Computed values

Crystal; Symmetry; Functional; Result
UCo4B; P6/mmm; r2SCAN; "resistivity times mean free path along worst axis 13.8 ×10⁻¹⁶ Ω m²; spin polarisation of current 40 %"
ScAl2Ge2; P-3m1; r2SCAN; resistivity times mean free path along worst axis 111 ×10⁻¹⁶ Ω m²